First-principles data

We ran PBEsol on chalcopyrite magnesium silicon phosphide (+1.6% strain applied along the [001] axis) and found that its calculated band gap E_g is 1.24 eV. Experiment gives unstrained MgSiP2 (chalcopyrite, I-42d) a band gap of 2.03 eV.